Simulation summary

compound  symmetry  method  theoretical bandgap energy [eV]
intermetallic Mg₂Zn₃Ga₂  #12  DFT (r2SCAN)  0.00